r2SCAN+rVV10 run on α-quartz SiO2(0001) with 9.7 F per nm², after replacing 2.1 O per nm² by 2 F each, A = 1.44 nm² per surface cell finished: mean Bader charge before the modification (surface Si bonded to 1 F of the added atoms) = 3.37 e, mean Bader charge after the modification (surface Si bonded to 1 F of the added atoms) = 3.39 e, mean length of the intact back bonds to O before the modification (surface Si bonded to 1 F of the added atoms) = 1.610 Å, mean length of the intact back bonds to O after the modification (surface Si bonded to 1 F of the added atoms) = 1.602 Å
r2SCAN+rVV10 run on Cl-covered In0.5Ga0.5As(110) at a coverage of 12.3 Cl atoms/nm², starting from the clean surface, A = 1.46 nm² per surface cell (remark: a rebuilt layer, which a real surface needn't reach; the alloy is an ordered stand-in) finished: mean Bader charge before the modification (lifted surface In bonded to 3 Cl of the added atoms) = 0.74 e, mean Bader charge after the modification (lifted surface In bonded to 3 Cl of the added atoms) = 1.33 e
r2SCAN+rVV10 run on fluorinated anatase TiO2 (101) surface bearing 5.2 terminal F/nm² and 5.2 bridging F/nm², after 5.2 O/nm² were each substituted by 2 F, A = 1.16 nm² per surface cell (remark: a rebuilt layer, which a real surface needn't reach) finished: mean Bader charge before the modification (lifted surface Ti bonded to 1 F of the added atoms) = 2.38 e, mean Bader charge after the modification (lifted surface Ti bonded to 1 F of the added atoms) = 2.44 e, mean length of the intact back bonds to F, O before the modification (lifted surface Ti bonded to 1 F of the added atoms) = 1.948 Å, mean length of the intact back bonds to F, O after the modification (lifted surface Ti bonded to 1 F of the added atoms) = 1.983 Å
r2SCAN+rVV10 run on initially bare α-MoO3(010), after adsorbing 7.0 HCl per nm², 1.29 nm² cell (remark: a rebuilt layer, which a real surface needn't reach; the slab may be too thin) finished: mean Bader charge before the modification (lifted surface Mo bonded to 1 Cl of the added atoms) = 2.80 e, mean Bader charge after the modification (lifted surface Mo bonded to 1 Cl of the added atoms) = 2.67 e, mean length of the intact back bonds to O before the modification (lifted surface Mo bonded to 1 Cl of the added atoms) = 1.956 Å, mean length of the intact back bonds to O after the modification (lifted surface Mo bonded to 1 Cl of the added atoms) = 1.898 Å
r2SCAN+rVV10 run on bare SrO-terminated tetragonal SrTiO3(001) after adsorption of 7.4 HBr per nm², A = 1.21 nm² per surface cell (remark: a rebuilt layer, which a real surface needn't reach) finished: mean Bader charge before the modification (surface O bonded to 1 H of the added atoms) = -1.38 e, mean Bader charge after the modification (surface O bonded to 1 H of the added atoms) = -1.33 e, mean length of the intact back bonds to Sr, Ti before the modification (surface O bonded to 1 H of the added atoms) = 2.440 Å, mean length of the intact back bonds to Sr, Ti after the modification (surface O bonded to 1 H of the added atoms) = 2.463 Å
r2SCAN+rVV10 run on initially bare ZrN(100) after substitution of 4.8 N per nm², each by 3 Cl, A = 0.84 nm² per surface cell (remark: a rebuilt layer, which a real surface needn't reach) finished: mean Bader charge before the modification (surface Zr bonded to 1 Cl of the added atoms) = 1.91 e, mean Bader charge after the modification (surface Zr bonded to 1 Cl of the added atoms) = 1.98 e, mean length of the intact back bonds to N before the modification (surface Zr bonded to 1 Cl of the added atoms) = 2.289 Å, mean length of the intact back bonds to N after the modification (surface Zr bonded to 1 Cl of the added atoms) = 2.273 Å
r2SCAN+rVV10 run on initially unpassivated niobium (110) surface with fluorine adsorbed to an areal density of 26.1 atoms/nm², A = 0.92 nm² per surface cell (remark: a rebuilt layer, which a real surface needn't reach) finished: mean Bader charge before the modification (lifted surface Nb bonded to 6 F of the added atoms) = -0.10 e, mean Bader charge after the modification (lifted surface Nb bonded to 6 F of the added atoms) = 3.12 e
r2SCAN+rVV10 run on rearranged form of bare monoclinic ZrO2(001), after replacing 11.2 O per nm² by S, A = 1.07 nm² per surface cell (remark: a rebuilt layer, which a real surface needn't reach) finished: mean Bader charge before the modification (surface Zr bonded to 1 S of the added atoms) = 2.68 e, mean Bader charge after the modification (surface Zr bonded to 1 S of the added atoms) = 2.62 e, mean length of the intact back bonds to O before the modification (surface Zr bonded to 1 S of the added atoms) = 2.180 Å, mean length of the intact back bonds to O after the modification (surface Zr bonded to 1 S of the added atoms) = 2.161 Å
r2SCAN+rVV10 run on initially unpassivated tantalum (110) surface with chlorine adsorbed to an areal density of 19.6 atoms/nm², A = 0.92 nm² per surface cell (remark: a rebuilt layer, which a real surface needn't reach) finished: mean Bader charge before the modification (lifted surface Ta bonded to 6 Cl of the added atoms) = -0.12 e, mean Bader charge after the modification (lifted surface Ta bonded to 6 Cl of the added atoms) = 2.51 e
r2SCAN+rVV10 run on fluorinated ZnO(10-10) (wurtzite, rearranged, with F) following O → 2 F substitution at 2.2 sites/nm², A = 1.34 nm² per surface cell (remark: a rebuilt layer, which a real surface needn't reach) finished: mean Bader charge before the modification (surface Zn bonded to 2 F of the added atoms) = 1.34 e, mean Bader charge after the modification (surface Zn bonded to 2 F of the added atoms) = 1.42 e, mean length of the intact back bonds to F, O before the modification (surface Zn bonded to 2 F of the added atoms) = 1.947 Å, mean length of the intact back bonds to F, O after the modification (surface Zn bonded to 2 F of the added atoms) = 1.985 Å
r2SCAN+rVV10 run on restructured fluorinated hexagonal La2O3(0001) bearing F, with 6.7 HF nm⁻² adsorbed, A = 1.20 nm² per surface cell (remark: a rebuilt layer, which a real surface needn't reach) finished: mean Bader charge before the modification (lifted surface O bonded to 1 H of the added atoms) = -1.37 e, mean Bader charge after the modification (lifted surface O bonded to 1 H of the added atoms) = -1.29 e, mean length of the intact back bonds to La before the modification (lifted surface O bonded to 1 H of the added atoms) = 2.379 Å, mean length of the intact back bonds to La after the modification (lifted surface O bonded to 1 H of the added atoms) = 2.532 Å
r2SCAN+rVV10 run on initially unpassivated silicon (111), 2×2 adatom model with rest atoms, after adsorbing 2.6 iodine atoms per nm², A = 1.53 nm² per surface cell (remark: a rebuilt layer, which a real surface needn't reach) finished: mean Bader charge before the modification (surface Si bonded to 1 I of the added atoms) = 0.05 e, mean Bader charge after the modification (surface Si bonded to 1 I of the added atoms) = 0.42 e, mean length of the intact back bonds to Si before the modification (surface Si bonded to 1 I of the added atoms) = 2.405 Å, mean length of the intact back bonds to Si after the modification (surface Si bonded to 1 I of the added atoms) = 2.410 Å